Simulation summary

According to DFT-PBEsol, TiPdGe (space group P-62m) (-0.5% uniaxial strain along [11-20]) has a lowest optical phonon at the zone centre (negative if imaginary) of 85.76 cm⁻¹.